Simulation summary

[r²SCAN] tetragonal MgAl₄Sb₅ (space group I-4): ΔE_f = -0.22 eV atom⁻¹